Calculated properties

Calculations on monoclinic Mg$_2$Au$_4$Sn (space group C2/m, No. 12) with DFT (r2SCAN) yield a formation energy of -0.36 eV per atom.